First-principles data

When MgCd3B8 in P6/mmm is calculated with SevenNet-0 (machine-learned potential), the enthalpy of mixing ΔH_mix from the P6/mmm end members MgB₂ and CdB₂ is -5.342 meV atom⁻¹. We ran HSE06 on MgCdB4 in Pmmm (remark: doubtful: it includes the strain energy of another functional's geometry) and found that its enthalpy of mixing ΔH_mix from the P6/mmm end members MgB₂ and CdB₂ is 9.695 meV atom⁻¹.